Simulation summary

According to r²SCAN, Pd substituting for Ru in amorphous Ru72B28 (mean over sites) (remark: not checked against measurements; a learned potential made the glass; sites were chosen for an easy hop of the host's atom) has a barrier to jump into a neighbouring Ru vacancy of 0.56 eV.